Q: What does PBEsol ΔSCF on r²SCAN+rVV10 geometries give for a surface Ru atom (bonded to 9 Ru, and to C and Co of the adsorbate; level with the adsorbate-free surface's top heavy atom) beside intact adsorbed Co(CO)3(NO) on bare Ru(0001) (coverage 0.99 per nm²) (remark: its lab check passed, but had no case like this; partly dissociated, with a bond stretched by over 18%)?
A: The core-level Ru 3d5/2 binding energy (from the Fermi level, calibrated to one measured line) is 279.72 eV and the core-level Ru 3d5/2 binding-energy shift (relative to the substrate's own line) is -0.27 eV.